With r²SCAN+rVV10, we obtain for wurtzite Al$_{0.75}$Sc$_{0.25}$N with 8.33% of the anions replaced by P (zero external stress, random alloy modelled by one Al$_{36}$Sc$_{12}$P$_4$N$_{44}$ SQS) an effective coordination number of P of 4.2 and a mean bond length of P of 2.362 Å.